DFT results

We ran HSE06 on a (001)-oriented surface of HfZrS6 (Pm) (outermost layer 2 S, subsurface Hf, from the bulk band edges) and found that its ionization energy is 6.74 eV. We ran r2SCAN on a neutral In vacancy in Ba3In2O6 (I4/mmm) (In-rich) and found that its unrelaxed formation energy is 8.37 eV and its change of net moment is 1 μB. When a (11-1)-oriented surface of NaInGe2O6 (C2/c) (outermost layer NaO, subsurface Ge, from the bulk band edges) is calculated with HSE06, the electron affinity is 3.76 eV. We ran r2SCAN+rVV10 with HSE06 band edges on oxygen incorporated on the tellurium sublattice (O_Te) in barium ditelluride (BaTe2) (I4/mcm) (Δμ at the growth limit of lowest defect ΔH_f) and found that its formation energy with Fermi level in mid gap is 1.63 eV.